Computed values

amorphous Sn0.45Al0.35Zn0.2Ox by r2SCAN with HSE06's shift (remark: a learned potential made the glass) -> refractive index at a wavelength of 633 nm 1.936
amorphous Si58Al15B14Sr13 oxynitride with 58% N by r2SCAN+rVV10 (remark: a learned potential made the glass) -> mean Born charge of Al 2.71 e, mean Born charge of B 1.94 e, mean Born charge of N -2.25 e, mean Born charge of O -1.92 e, mean Born charge of Si 3.12 e, mean Born charge of Sr 2.52 e
amorphous Al-Si-B-O-N (cation ratio Al:Si:B = 49:33:18, N/(N+O) = 0.39) by r2SCAN+rVV10 (remark: a learned potential made the glass) -> longitudinal acoustic (LA) sound velocity vLA 8.37 km s⁻¹, transverse speed of sound 4.66 km s⁻¹
amorphous hafnium-oxygen (33.3 at.% Hf and 66.7 at.% O), Sn atom occupying a Hf site, mean of the individual site values by HSE06 (remark: this method failed its lab check; a learned potential made the glass) -> effective correlation energy U for charge state -1 -1.33 eV
amorphous Ge–As–Sb–Se (12 at.% Ge, 17 at.% As, 27 at.% Sb and 44 at.% Se) by r2SCAN+rVV10 (remark: a learned potential made the glass; this method failed its lab check; its conductivities tend to be low) -> κAF at 300 K 0.149 W/(m·K), 300 K thermal diffusivity 0.111 mm²/s
amorphous Ge–Te–Se (6 at.% Ge, 45 at.% Te and 49 at.% Se) by r2SCAN+rVV10 (remark: a learned potential made the glass) -> harmonic specific heat at 500 K 0.245 J g⁻¹ K⁻¹, harmonic specific heat at 600 K 0.246 J g⁻¹ K⁻¹
amorphous Ge–As–Se–S (8 at.% Ge, 5 at.% As, 71 at.% Se and 16 at.% S) by r2SCAN with HSE06's shift (remark: a learned potential made the glass; this method failed a lab check: Tauc gap, between like materials) -> computed Tauc optical gap 1.646 eV
amorphous Ta61Zr39 oxide by r2SCAN+rVV10 (remark: a learned potential made the glass) -> dielectric constant (electronic part) 4.38, relative permittivity εr (static) 19.7
zirconium-boron glass (80 at.% Zr and 20 at.% B) by r2SCAN (remark: a learned potential made the glass; this method failed its lab check) -> thermal conductivity at 600 K 9.47 W/(m·K)
amorphous Si-B-Ca-O-N (cation ratio Si:B:Ca = 78:14:8, N/(N+O) = 0.78) by r2SCAN+rVV10 (remark: a learned potential made the glass) -> mean Born charge of B 2.07 e, mean Born charge of Ca 2.47 e, mean Born charge of N -2.33 e, mean Born charge of O -1.96 e, mean Born charge of Si 3.23 e
amorphous Si66Ca34 oxide by r2SCAN+rVV10 (remark: a learned potential made the glass) -> amorphous limit of thermal conductivity (Cahill–Pohl) at 300 K 1.0 W/(m·K), Cahill–Pohl κ_min in the high-temperature limit 1.2 W/(m·K), longitudinal acoustic (LA) sound velocity vLA 5.54 km s⁻¹, transverse speed of sound 3.21 km s⁻¹
amorphous Si0.61La0.39Ox by r2SCAN+rVV10 (remark: a learned potential made the glass) -> harmonic specific heat at 100 K 0.205 J g⁻¹ K⁻¹, harmonic specific heat at 150 K 0.297 J g⁻¹ K⁻¹, harmonic specific heat at 200 K 0.369 J g⁻¹ K⁻¹, harmonic specific heat at 250 K 0.427 J g⁻¹ K⁻¹, harmonic specific heat at 300 K 0.473 J g⁻¹ K⁻¹, harmonic specific heat at 400 K 0.540 J g⁻¹ K⁻¹
amorphous Ge–Sb–Te–Se (32 at.% Ge, 26 at.% Sb, 28 at.% Te and 14 at.% Se) by r2SCAN with HSE06's shift (remark: a learned potential made the glass; this method failed a lab check: Tauc gap, between like materials) -> computed Tauc optical gap 0.478 eV
amorphous Si0.49Sr0.42Al0.09Ox by r2SCAN (remark: a learned potential made the glass) -> energy of formation -3.140 eV/atom
amorphous Zr0.57Al0.43Ox by r2SCAN (remark: a learned potential made the glass) -> DC dielectric constant 17.565
amorphous indium-oxygen (40 at.% In and 60 at.% O), La atom occupying an In site, mean of the individual site values by HSE06 (remark: this method missed its lab check; a learned potential made the glass; only 1 of 6 sites gave a value) -> Et − EV, vertical transition 0 → +1 0.12 eV, vertical CTL (0 → +1) depth from the CBM 2.08 eV
amorphous Al-Mg-B-O-N (cation ratio Al:Mg:B = 68:23:9, N/(N+O) = 0.09) by r2SCAN with HSE06's shift (remark: a learned potential made the glass) -> computed Tauc optical gap 4.996 eV, refractive index at a wavelength of 633 nm 1.683
amorphous Al0.56Y0.34Si0.1Ox by r2SCAN (remark: a learned potential made the glass) -> computed bandgap with tail states 4.218 eV
amorphous Si-Al-Ca-O-N (cation ratio Si:Al:Ca = 68:26:6, N/(N+O) = 0.45) by r2SCAN+rVV10 (remark: a learned potential made the glass) -> density 2.87 g/cc
amorphous Si-B-Ca-O-N (cation ratio Si:B:Ca = 66:18:16, N/(N+O) = 0.57) by r2SCAN (remark: a learned potential made the glass) -> DC dielectric constant 8.263
amorphous ZrSiO4, Ti on Zr's site, mean over sites by HSE06 (remark: this method failed its lab check; a learned potential made the glass; the carrier often lies away from the defect) -> (−/2−) level relative to the valence band maximum 5.31 eV, (−/2−) level's depth below the conduction band minimum 0.26 eV
amorphous Si0.67Zr0.18Al0.15Ox by r2SCAN+rVV10 (remark: a learned potential made the glass; this method failed its lab check; its conductivities tend to be low) -> thermal conductivity at 600 K from Allen-Feldman theory 0.964 W/(m·K)
amorphous Si–O (93 at.% Si and 7 at.% O, density 2.376 g/cm³) by r2SCAN with HSE06's shift (remark: a learned potential made the glass; this method failed a lab check: refractive index) -> refractive index at a wavelength of 633 nm 4.248
amorphous Nb53Ti47 oxide by r2SCAN+rVV10 (remark: a learned potential made the glass) -> amorphous limit of thermal conductivity (Cahill–Pohl) at 300 K 0.99 W/(m·K), Cahill–Pohl κ_min in the high-temperature limit 1.1 W/(m·K), longitudinal acoustic (LA) sound velocity vLA 5.26 km s⁻¹, transverse speed of sound 2.90 km s⁻¹